When polar o-HfO2 co-doped with cation-site Y (12.5%) and anion-site F (6.25%) (fully relaxed at zero stress, one Hf28Y4O60F4 special quasirandom structure, uniform switching path that exchanges the polar and spacer layers) is calculated with DFT (LDA) (remark: the same calculation in r2SCAN+rVV10 missed its lab check; another path to the same state is lower; real films switch at far lower fields), the ideal coercive field from the steepest point of the switching energy profile, forward is 24.4 MV/cm and the Ec (intrinsic, max. path slope, backward) is 12.4 MV/cm.
We ran hybrid DFT (HSE06) on Mo5Ge3C in #193 (cell and coordinates from the r²SCAN meta-GGA) and found that its product of bulk resistivity and electron mean free path for current along a, with constant mean free path is 31.2 ×10⁻¹⁶ Ω m², its ρλ along the c axis at constant λ is 8.47 ×10⁻¹⁶ Ω m² and its product of bulk resistivity and electron mean free path ρ0λ (constant λ, conductivity averaged over directions) is 16.5 ×10⁻¹⁶ Ω m².
We ran HSE06 on r²SCAN geometries on a-In–Ga–Zn–O with cation ratio In:Ga:Zn = 2:1:2 (defect-free) (remark: such values missed their lab check; a learned potential made the glass) and found that its mean size of the quadrupole coupling C_Q of ⁶⁷Zn (highest of 4 quenched samples) is 24.6 MHz, its scatter (1σ) of the mean size of the quadrupole coupling C_Q of ⁶⁷Zn (over 4 quenched samples) is 1.9 MHz, its mean size of the quadrupole coupling C_Q of ⁷¹Ga (mean over 4 quenched samples) is 16.8 MHz, its mean size of the quadrupole coupling C_Q of ⁷¹Ga (lowest of 4 quenched samples) is 16.1 MHz, its mean size of the quadrupole coupling C_Q of ⁷¹Ga (highest of 4 quenched samples) is 17.9 MHz and its scatter (1σ) of the mean size of the quadrupole coupling C_Q of ⁷¹Ga (over 4 quenched samples) is 0.8 MHz.
When the gas-phase dissociative ionization e⁻ + Nb(NtBu)Cl → Nb(NtBu) + Cl⁺ + 2 e⁻ is calculated with ωB97M-V//ωB97X-D3(BJ) (remark: not checked against measurements), the thermochemical threshold at 0 K is 17.78 eV.